DFT results

## BiMg (C2/m)
r²SCAN+rVV10 results
mean Bader basin volume (Mg): 8.0 Å³
mean Bader basin volume (Bi): 45.9 Å³

## C$_{6}$H$_{6}$ClNO$_{2}$ (P2$_{1}$/m)
r²SCAN+rVV10 results
mean Bader basin volume (C): 9.6 Å³
mean Bader basin volume (H): 4.5 Å³
mean Bader basin volume (O): 17.7 Å³
mean Bader basin volume (N): 12.7 Å³
mean Bader basin volume (Cl): 33.8 Å³

## AuGdSeSrTe$_{2}$ (Cmcm)
r²SCAN+rVV10 results
mean Bader basin volume (Sr): 20.0 Å³
mean Bader basin volume (Gd): 17.9 Å³
mean Bader basin volume (Au): 25.0 Å³
mean Bader basin volume (Te): 39.2 Å³
mean Bader basin volume (Se): 29.3 Å³

## FrNiGaF6 (Imma)
r²SCAN+U results
mean Bader basin volume (Fr): 39.5 Å³
mean Bader basin volume (Ni): 8.7 Å³
mean Bader basin volume (Ga): 6.4 Å³
mean Bader basin volume (F): 13.7 Å³

## C15H9Br3N2O4S (P-1)
r²SCAN+rVV10 results
mean Bader basin volume (C): 9.7 Å³
mean Bader basin volume (H): 5.0 Å³
mean Bader basin volume (O): 17.3 Å³
mean Bader basin volume (N): 13.1 Å³
mean Bader basin volume (S): 5.5 Å³
mean Bader basin volume (Br): 35.1 Å³

## CuPtZn$_{2}$ (P4/mmm)
r2SCAN results
mean Bader basin volume (Pt): 19.2 Å³
mean Bader basin volume (Cu): 11.9 Å³
mean Bader basin volume (Zn): 11.2 Å³

## GaLaNiRhSn (P4/nmm)
r2SCAN results
mean Bader basin volume (La): 21.7 Å³
mean Bader basin volume (Ni): 17.0 Å³
mean Bader basin volume (Rh): 20.7 Å³
mean Bader basin volume (Ga): 17.2 Å³
mean Bader basin volume (Sn): 20.9 Å³

## NdTeO3Br (P4/nmm)
r²SCAN+rVV10 results
mean Bader basin volume (Nd): 16.2 Å³
mean Bader basin volume (Te): 16.7 Å³
mean Bader basin volume (Br): 31.6 Å³
mean Bader basin volume (O): 11.7 Å³

## MoMn3Ga2C2 (P3m1)
r2SCAN results
mean Bader basin volume (Mo): 13.5 Å³
mean Bader basin volume (Mn): 9.9 Å³
mean Bader basin volume (Ga): 16.3 Å³
mean Bader basin volume (C): 9.4 Å³

## FeNi$_{4}$S$_{4}$ (I$\bar{4}$2m)
r2SCAN results
mean Bader basin volume (Ni): 11.9 Å³
mean Bader basin volume (Fe): 9.8 Å³
mean Bader basin volume (S): 19.2 Å³

## Al$_{5}$MoRu$_{6}$ (Cmmm)
r2SCAN results
mean Bader basin volume (Mo): 12.6 Å³
mean Bader basin volume (Ru): 20.7 Å³
mean Bader basin volume (Al): 5.1 Å³

## PdSr$_{4}$ (Pm$\bar{3}$m)
r2SCAN results
mean Bader basin volume (Sr): 42.2 Å³
mean Bader basin volume (Pd): 58.9 Å³

## GeMg$_{3}$N$_{4}$Sr (I4$_{1}$/a)
r2SCAN results
mean Bader basin volume (Sr): 17.0 Å³
mean Bader basin volume (Mg): 5.3 Å³
mean Bader basin volume (Ge): 9.4 Å³
mean Bader basin volume (N): 18.8 Å³

## AgCO2 (P21/c)
r2SCAN results
mean Bader basin volume (Ag): 18.5 Å³
mean Bader basin volume (C): 4.4 Å³
mean Bader basin volume (O): 12.9 Å³

## PuSi$_{2}$ (plutonium disilicide) (I4$_{1}$/amd)
r2SCAN results
mean Bader basin volume (Pu): 20.6 Å³
mean Bader basin volume (Si): 18.1 Å³

## TlBa2PuF8 (I-4m2)
r²SCAN+U results
mean Bader basin volume (Tl): 28.0 Å³
mean Bader basin volume (Ba): 24.3 Å³
mean Bader basin volume (Pu): 18.4 Å³
mean Bader basin volume (F): 15.6 Å³

## AsCsS$_{2}$ (C2/c)
r²SCAN+rVV10 results
mean Bader basin volume (Cs): 40.2 Å³
mean Bader basin volume (As): 24.3 Å³
mean Bader basin volume (S): 32.9 Å³

## Al$_{2}$La$_{2}$Pd$_{3}$Pt (P3m1)
r2SCAN results
mean Bader basin volume (La): 22.0 Å³
mean Bader basin volume (Pd): 24.4 Å³
mean Bader basin volume (Pt): 28.5 Å³
mean Bader basin volume (Al): 10.4 Å³

## Ru$_{5}$Sc$_{3}$Si$_{2}$ (P4/mbm)
r2SCAN results
mean Bader basin volume (Sc): 10.3 Å³
mean Bader basin volume (Ru): 20.7 Å³
mean Bader basin volume (Si): 9.9 Å³

## At$_{4}$Cs$_{2}$Eu (I4/mmm)
r²SCAN+rVV10 results
mean Bader basin volume (Cs): 45.1 Å³
mean Bader basin volume (Eu): 21.7 Å³
mean Bader basin volume (At): 64.4 Å³

## CoSiY (Pnma)
r2SCAN results
mean Bader basin volume (Y): 14.7 Å³
mean Bader basin volume (Co): 15.9 Å³
mean Bader basin volume (Si): 19.8 Å³

## ordered Sn$_{0.125}$Ge$_{0.875}$Te (R3m)
r²SCAN+rVV10 results
mean Bader basin volume (Sn): 24.7 Å³
mean Bader basin volume (Ge): 21.3 Å³
mean Bader basin volume (Te): 34.1 Å³

## EuHCl (europium hydride chloride) (P4/nmm)
r2SCAN results
mean Bader basin volume (Eu): 19.4 Å³
mean Bader basin volume (H): 9.8 Å³
mean Bader basin volume (Cl): 26.6 Å³

## BaOs2F12 (P-1)
r²SCAN+rVV10 results
mean Bader basin volume (Ba): 22.7 Å³
mean Bader basin volume (Os): 10.3 Å³
mean Bader basin volume (F): 13.5 Å³